Computed values

1. Sr3GaN3 (P63/m), (0001) surface, ending in Sr3GaN3 over Sr3GaN3, from the bulk band edges: r²SCAN electron affinity (EA) 2.74 eV
2. orthorhombic CaSn2O4(110) (Imma), terminated by a half layer of Sn, with O beneath, from the bulk band edges: HSE06 electron affinity (EA) 2.21 eV
3. stannite CuZn2GaSe4(101) (I-42m), terminated by a half layer of Cu, with Se beneath, from the bulk band edges: r²SCAN electron affinity (EA) 4.25 eV
4. orthorhombic SrYAgSe3(001) (Cmcm), terminated by a half layer of SrAgSe, with Se beneath, from the bulk band edges: HSE06 electron affinity (EA) 3.05 eV
5. orthorhombic La3GaO6(010) (Cmc21), terminated by 2 O, with O beneath, from the bulk band edges: r²SCAN electron affinity (EA) 1.24 eV
6. Al2Mo3O12 (Pbcn), (100) surface, ending in O over O and MoO, from the bulk band edges: HSE06 electron affinity (EA) 4.28 eV
7. rhombohedral Cs2KVF6(11-20) (R-3m), terminated by 2 F, with Cs2KVF2 beneath, from the bulk band edges: r2SCAN+U electron affinity (EA) 2.77 eV
8. tetragonal Cu2GaBSe4(110) (I-4), CuBSe2-terminated, with Se beneath, from the bulk band edges: r²SCAN electron affinity (EA) 3.89 eV
9. orthorhombic MgZnS2(100) (Pmc21), ZnS-terminated, with MgS beneath, from the bulk band edges: r²SCAN electron affinity (EA) 3.64 eV
10. orthorhombic InAlCl4(001) (Pnma), terminated by 2 Cl, with In, Al and Cl beneath, from the bulk band edges: r2SCAN+rVV10 electron affinity (EA) 2.44 eV
11. Gd3BiO7 (P-1), (102) surface, ending in 3 O over 3 O and O, from the bulk band edges: HSE06 electron affinity (EA) 4.36 eV
12. orthorhombic Ca2ZrO4(111) (Pbam), terminated by 2 O, with CaO beneath, from the bulk band edges: r²SCAN electron affinity (EA) 0.93 eV
13. Ti2Ru3As2 (R3m), (01-12) surface, ending in Ru over 2 Ti, from the bulk band edges: r²SCAN electron affinity (EA) 3.37 eV
14. Ba2InO3F (P4/nmm), (102) surface, ending in O over In (out of InO), half a plane of Ba, O, O (out of InO) and F, from the bulk band edges: r²SCAN electron affinity (EA) 0.88 eV
15. Heusler Ru2CrGe(111), terminated by a half layer of Ge, with Ru beneath, from the bulk band edges: HSE06 electron affinity (EA) 3.77 eV
16. monoclinic Sr3Ga2As4(10-1) (C2/c), Ga-terminated, with As beneath, from the bulk band edges: HSE06 electron affinity (EA) 2.42 eV
17. AgHg2AlS4 (I-42m), (100) surface, ending in 2 S over AgHg2Al, from the bulk band edges: r²SCAN electron affinity (EA) 5.75 eV
18. Sr3HfTi2O9 (P-3m1), (01-11) surface, ending in HfTi2O6 over Sr3O3, from the bulk band edges: r²SCAN electron affinity (EA) 3.44 eV
19. triclinic Co2B2O5 (cobalt pyroborate) (P-1), (01-1) face, O-terminated, with Co beneath, from the bulk band edges: HSE06 electron affinity (EA) 2.43 eV
20. trigonal AlGeTe3(0001) (P-31m), terminated by 3 Te, with Ge beneath, from the bulk band edges: HSE06 electron affinity (EA) 4.04 eV
21. tetragonal In2AsP(100) (P-4m2), InP-terminated, with InAs beneath, from the bulk band edges: HSE06 electron affinity (EA) 4.48 eV
22. ZnIn2SnP4 (I-42m), (110) surface, ending in P over 2 In, from the bulk band edges: HSE06 electron affinity (EA) 4.03 eV
23. tetragonal ZnSnP2 (zinc tin diphosphide) (P-4m2), (001) face, terminated by a half layer of Zn, with P beneath, from the bulk band edges: HSE06 electron affinity (EA) 3.74 eV [experiment: ZnSnP2 (chalcopyrite, I-42d): electron affinity 4.25 eV]
24. chalcopyrite BeSiAs2(110), BeSiAs2-terminated, with BeSiAs2 beneath, from the bulk band edges: HSE06 electron affinity (EA) 3.90 eV
25. monoclinic SrY2RhO6(11-1) (P21/c), O-terminated, with Y2O and O beneath, from the bulk band edges: HSE06 electron affinity (EA) 2.25 eV
26. Cs2RbFe(CN)6 (P21/c), (001) surface, ending in N (out of CsN) over Cs (out of CsN) and C, from the bulk band edges: r²SCAN electron affinity (EA) 4.76 eV
27. monoclinic AlCl3 (aluminum trichloride) (C2/m), (010) face, terminated by a half layer of Cl, with Al beneath, from the bulk band edges: HSE06 electron affinity (EA) 3.17 eV
28. BiCuO2 (P21/m), (010) surface, ending in BiCuO2 over BiCuO2, from the bulk band edges: HSE06 electron affinity (EA) 3.40 eV
29. orthorhombic Ba(OH)2·H2O(110) (Pmc21), terminated by O (out of OH), with H (out of OH) and BaH beneath, from the bulk band edges: r2SCAN+rVV10 electron affinity (EA) 0.29 eV
30. monoclinic Co(BF4)F(100) (C2/c), F-terminated, with F and CoBF beneath, from the bulk band edges: r2SCAN+U electron affinity (EA) 4.08 eV
31. tetragonal BaCrF4(100) (I4/mcm), terminated by 2 F, with BaCr beneath, from the bulk band edges: r2SCAN+U electron affinity (EA) 1.85 eV
32. GeSiS3 (P21/c), (110) surface, ending in Ge over 2 S, from the bulk band edges: HSE06 electron affinity (EA) 3.08 eV